Computed values

Calculations on the reaction CH2CHCH2* + O* → CH2CHCH* + OH* on Ir(111) with harmonic transition-state theory on rev-vdW-DF2 (remark: this method missed its lab check on barriers; a lower path, on which other bonds change too, may exist) yield a log10 of the forward rate constant in s⁻¹ (200 °C, per site at unit coverages) of -0.7, a log10 of the forward rate constant in s⁻¹ (300 °C, per site at unit coverages) of 1.7, a log10 of the forward rate constant in s⁻¹ (400 °C, per site at unit coverages) of 3.3 and a log10 of the backward rate constant in s⁻¹ (300 °C, per site at unit coverages) of 3.2. With harmonic transition-state theory on r2SCAN+rVV10//rev-vdW-DF2, we obtain for the reaction SiI* → I* + Si* on Mo(110) precovered with 16.9 Si per nm² (1.12 nm² cell) (remark: the same calculation in rev-vdW-DF2 missed its lab check on clean surfaces' barriers; the surface itself rearranges; the barrier may be too high, as the path starts above the reactants' lowest state; the saddle has no imaginary mode on a rigid slab) a log10 of the forward rate constant in s⁻¹ (200 °C) of 8.5, a log10 of the forward rate constant in s⁻¹ (300 °C) of 9.3 and a log10 of the forward rate constant in s⁻¹ (400 °C) of 9.9. With harmonic transition-state theory on r2SCAN+rVV10//rev-vdW-DF2, we obtain for CH3O(a) → HCHO(a) + H(a) on the Ru(10-15) facet (remark: the same calculation in rev-vdW-DF2 missed its lab check on barriers) a log10 of the forward rate constant in s⁻¹ (200 °C) of 8.6, a log10 of the forward rate constant in s⁻¹ (300 °C) of 9.2, a log10 of the forward rate constant in s⁻¹ (400 °C) of 9.7 and a log10 of the backward rate constant in s⁻¹ (300 °C, per site at unit coverages) of 6.8. With harmonic transition-state theory on r2SCAN+rVV10//rev-vdW-DF2, we obtain for CH2CHCH(a) → CH2CHC(a) + H(a) on the Rh(111) facet (remark: the same calculation in rev-vdW-DF2 missed its lab check on barriers; the slab's lower magnetic state isn't used) a log10 of the forward rate constant in s⁻¹ (200 °C) of 10.9, a log10 of the forward rate constant in s⁻¹ (300 °C) of 11.3, a log10 of the forward rate constant in s⁻¹ (400 °C) of 11.5 and a log10 of the backward rate constant in s⁻¹ (300 °C, per site at unit coverages) of 8.1.